Task: estimate the PBE+D3(BJ) result for ordered W₀.₅Mo₀.₅S₂ (space group C2/m).
Answer: cell length a 24.79 Å, cell parameter along the b axis 3.151 Å, lattice constant c 5.459 Å, D_calc 6.514 g/cm3, average nearest-neighbor distance ⟨dNN⟩ 2.402 Å and conventional unit-cell parameter β 102.7 degrees